Simulation summary

Ag2ZnSiSe4 (C2), C2 order by DFT-HSE06 (remark: doubtful: it includes the strain energy of another functional's geometry) => energy relative to the I-4 ordering 100.7 meV per atom